Calculated properties

Within PET-OMAD-S (machine-learned potential), the (11-20) surface of trigonal Al1 As1 Ga1 N1 [P3m1, trigonal] (3.6 Å thin film) is found to have an E_surf of 0.20 J/m^2.
Within rigid-ion Morse (force field), the (001) surface of θ-Al2O3 [C2/m, monoclinic] (22.0 Å thin film) is found to have an E_surf of 2.47 J/m^2. As measured, Al2O3 (phase not stated) has a mean surface energy of 0.905 J/m² (polycrystal).
Within r2SCAN, the (001) surface of monoclinic Ni5 Pd1 [P2/m, monoclinic] (12.2 Å thin film) (remark: doubtful: it includes the strain energy of another functional's geometry) is found to have an E_surf of 2.21 J/m^2.
Within SCAN, the (100) surface of tetragonal Bi2 O2 S1 [I4/mmm, tetragonal] (7.6 Å thin film) (remark: doubtful: it includes the strain energy of another functional's geometry) is found to have an E_surf of 0.57 J/m^2.
The (11-20) surface of trigonal ordered Mg0.25Cd0.5Zn0.25S [P3m1, trigonal] (8.0 Å thin film) was studied in PW91 (remark: doubtful: it includes the strain energy of another functional's geometry), where its E_surf equals 0.39 J/m^2.
Within LDA, the (11-20) surface of rhombohedral Al1 O3 Sc1 [R-3, rhombohedral] (7.5 Å thin film) is found to have an E_surf of 1.82 J/m^2.
The (100) surface of tetragonal Ni1 Si1 Ti1 [P4/nmm, tetragonal] (3.6 Å thin film) was studied in PBE, where its E_surf equals 2.28 J/m^2.
The (001) surface of FePtSi2 [P21] (9.4 Å film) was studied in PBE (remark: doubtful), where its E_surf equals 1.47 J/m^2.
Within MACE-MPA-0 (machine-learned potential), the (11-20) surface of Pb3Cd2SeTe4 [R-3m] (6.6 Å film) is found to have an E_surf of 0.28 J/m^2.
The (11-20) surface of rhombohedral Ag1 Co1 [R-3m, rhombohedral] (6.8 Å thin film) was studied in PBE, where its E_surf equals 1.06 J/m^2.
The (11-20) surface of ZnSiN2 [R-3m] (5.6 Å film) was studied in PBEsol, where its E_surf equals 1.69 J/m^2.
The (0001) surface of corundum-type In2S3 (8.7 Å thin film) was studied in PW91 (remark: doubtful: it includes the strain energy of another functional's geometry), where its E_surf equals 0.01 J/m^2.